DFT results

InP (indium monophosphide), As–vacancy pair moving on the P sublattice, path: the lowest for long-range travel, charge +1 / r2SCAN meta-GGA (remark: a rival form or path lies close; this method missed its lab check) / migration energy E_m at ΔV/V_0 = -1.5% (hydrostatic): 2.467 eV / migration energy E_m at ΔV/V_0 = +1.5% (hydrostatic): 2.341 eV / minimum hopping barrier among orientations at ε_biaxial = -2% in the (001) plane: 2.161 eV / minimum hopping barrier among orientations at ε_biaxial = +2% in the (001) plane: 2.129 eV / lowest migration barrier over all orientations with uniaxial stress along [110] giving -1% strain: 2.392 eV / lowest migration barrier over all orientations with uniaxial stress along [110] giving +1% strain: 2.321 eV
platinum dialuminide in Fm3̄m, no. 225, Cl-on-Pt substitution / DFT (PBEsol) (remark: not checked against measurements) / E_f − E_f,min for Cl sites, Pt-rich limit bounded by zero native defect formation energy: 0.00 eV / E_f − E_f,min for Cl sites, Al-rich limit bounded by zero native defect formation energy: 0.00 eV / formation energy above that of the most favorable Cl site, for chemical potentials at the middle of their allowed range: 0.00 eV